First-principles data

Formula & Case & Functional & Remark & Result \\
\hline
the fcc Ir(001) / 6.8 C atoms per nm² / fcc Ir(001) junction & listed from the bottom up, close-packed rows parallel & PBEsol & the same calculation in r2SCAN missed its lab check; an idealized interface & lowest work of separation over all cuts 4.79 J/m^2 \\
β-Si$_3$N$_4$ & vacant Si site paired with the O interstitial, charge +3, spin 1/2, about C1 symmetry, nucleus: O with 2 N at 1.37 to 1.41 Å, part of the defect, 1.37 Å from the atom with the most spin & PBEsol on HSE06 geometries & - & ¹⁷O isotropic hyperfine coupling constant -1.44 MHz; anisotropic part b of the ¹⁷O hyperfine interaction (A∥ = a$_{iso}$ + 2b) -12.4 MHz; eQV_zz/h at the ¹⁷O nucleus 16.5 MHz; spin density integrated over the atom's Voronoi cell 0.062 electrons \\